Simulation summary

Compound; Space group; Functional; Remark; Formation energy [eV/atom]
Mn2Ag3; I4/mmm; PBEsol; not the ground state; 0.31